Simulation summary

compound & space group & case & theory & electron affinity χ [eV] \\
\hline
AsIn$_{5}$P$_{4}$ (11$\bar{2}$0) surface & R3m, No. 160 & 8.5-Å-thick slab & LDA & 4.17 \\